Simulation summary

theta-Al2O3 (space group C2/m), interstitial Mg, in the lowest form on its migration path by hybrid DFT (HSE06) (remark: a rival form or path lies close; not checked against measurements) -> relaxation volume in charge state +2 with the Fermi level at the valence band maximum 11.9 Å³, V_rel (q = +2, E_F = CBM) 26.5 Å³